Computed values

Compound & Space group & Case & Theory & Remark & Result \\
\hline
alpha-Pt$_{2}$Si & - & Bi$_\text{Pt}$ center, 1 in every 32 substituted & r²SCAN+SOC & - & substitution energy E$_{sub}$ 4.56 eV \\
KPbF$_{2}$Br & Cmcm & (100) facet, 8.9 Å thick layer & HSE06 hybrid DFT & - & electron affinity 1.93 eV \\
Zr$_{2}$IrZn & P2$_{1}$/m & - & r2SCAN meta-GGA & - & V/N 18.7 Å³ per atom \\
Hf$_{2}$Ni$_{3}$Cu$_{4}$ & C2/m & - & SevenNet-l3i5 (machine-learned potential) & - & VRH shear modulus G 52.86 GPa; VRH Young's modulus 143.6 GPa; Hill-averaged Poisson ratio 0.359; longitudinal wave velocity of the polycrystalline aggregate 4.648 km/s; polycrystalline transverse sound velocity 2.181 km/s; Debye temperature from elastic constants 310.3 K \\
LaTaN2O & Pmc21 & (010) surface, 11.3 Å film & HISS & - & ionization potential (IP) 5.95 eV \\
CuAl$_{3}$ & I4/mmm & Ga$_\text{Al}$ center (site 1 of 2), 1 in every 24 substituted & r2SCAN meta-GGA & - & unit cell dimension a 3.892 Å; lattice constant c 7.773 Å; mean distance between the dopant and its 12 nearest neighbours 2.766 Å; change in average atomic volume 0.020 % \\
La3AgSnS7 & P63 & I substituting for S (site 3 of 3), 1 in 28 & DFT (PBEsol) & - & substitution energy E$_{sub}$ 1.63 eV \\
NbCoNiAl & F$\bar{4}$3m & Al$_\text{Ni}^{0}$ center, calculated in a cell of 32 atoms & DFT (PBEsol) & - & mean radial displacement of the defect's first coordination shell (positive outward) 0.072 Å; maximum host-atom displacement 0.080 Å \\
Mg$_{3}$Zn$_{8}$Al & Cm & Al$_\text{Zn}^{0}$ center (site 2 of 4), 36-atom supercell, referenced to the pure elements & DFT-LDA & doubtful: it includes the strain energy of another functional's geometry & E$_{form}$ 0.26 eV \\
LiP & P21/c & (010) surface, 12.3 Å film & DFT (PBEsol) & - & E$_{vac}$ − E$_{F}$ 4.32 eV \\
LiScSi$_{2}$O$_{6}$ pyroxene & C2/c & (001) facet, 7.5 Å thick layer & DFT (PBEsol) & - & theoretical band gap E$_{g}$ 2.32 eV \\
GeSi$_{8}$C & R3m & (11$\bar{2}$0) facet, 7.4 Å thick layer & mBEEF & - & E$_{vac}$ − E$_{F}$ 5.28 eV \\
Fe$_{3}$InPb$_{2}$ & Cmmm & - & HSE06 hybrid DFT & - & V/N 21.0 Å³ per atom \\
VGa$_{2}$ & Fddd & - & MACE-MPA-0 (machine-learned potential) & - & V/N 17.0 Å³ per atom \\
Ti$_{5}$S$_{4}$ & I4/m & Se$_\text{S}$ center, 1 in every 12 substituted & r2SCAN meta-GGA & - & substitution energy E$_{sub}$ 0.63 eV \\
Ba$_{2}$RhNi$_{2}$ & R$\bar{3}$m & (10$\bar{1}$0) facet, 3.7 Å thick layer & DFT (PBEsol) & - & theoretical band gap E$_{g}$ 0.00 eV \\
Ta3RhPt2 & P4/mmm & - & DFT (PBEsol) & - & theoretical band gap E$_{g}$ 0.00 eV \\
Pd$_{2}$CuAs & Fm$\bar{3}$m & Au$_\text{Cu}$ center, 1 in every 8 substituted & BEEF-vdW & - & DOS near E$_{F}$ (about ±0.4 eV) 0.433 states/eV per atom \\
CoAsO$_{4}$ & C2/m & nanosheet, 4-layer stack & sX-LDA & - & theoretical direct band gap 5.222 eV \\
Hf$_{3}$ZrCo$_{4}$Ni$_{4}$In$_{4}$ & P$\bar{4}$3m & - & DFT (PBEsol) & - & formation energy per atom -0.37 eV per atom \\
Y$_{2}$Ag$_{2}$TeS$_{3}$ & Cm & - & r2SCAN meta-GGA & - & formation energy per atom -1.44 eV per atom \\
orthorhombic MnCoGe & - & (010) facet, 7.4 Å thick layer & r2SCAN meta-GGA & - & surface formation energy 1.81 J m⁻² \\
Bi2Sb4SeTe8 & C2/m & sheet, 1 layer & HSE06+D3(BJ) & doubtful: it includes the strain energy of another functional's geometry & formation energy per atom -0.06 eV per atom \\
CuAl$_{4}$ & R$\bar{3}$m & (11$\bar{2}$0) facet, 11.2 Å thick layer & EAM (force field) & - & surface formation energy 1.13 J m⁻² \\